DFT results

orthorhombic Co3Fe2Ge (space group Cmmm); r2SCAN; atomic volume: 11.6 Å3/atom
orthorhombic Ti3SiN (space group Cmcm); r2SCAN+rVV10; atomic volume: 12.9 Å3/atom
tetragonal PbBe2SiP4 (space group I-4); r2SCAN+rVV10; atomic volume: 18.6 Å3/atom
tetragonal ordered CaTe0.5S0.5 (space group I-42d); r2SCAN+rVV10; atomic volume: 31.2 Å3/atom
Dy5Bi4Te (space group I4/m); r2SCAN; atomic volume: 30.8 Å3/atom
Ba3Ga2O6 (space group I4/mmm); r2SCAN; atomic volume: 15.4 Å3/atom
monoclinic In3Pt2K (space group C2/m); r2SCAN; atomic volume: 23.5 Å3/atom
tetragonal IrLa4 (space group I41/amd); r2SCAN; atomic volume: 35.3 Å3/atom
antifluorite Mg2Ge (space group Fm-3m); r2SCAN+rVV10; atomic volume: 21.4 Å3/atom
tetragonal Ga2BeS4 (space group I-42m); r2SCAN; atomic volume: 19.3 Å3/atom
NiGeF6 (space group R-3); r2SCAN+U; atomic volume: 11.5 Å3/atom
Y4AgSe3 (space group Cmmm); r2SCAN; atomic volume: 24.6 Å3/atom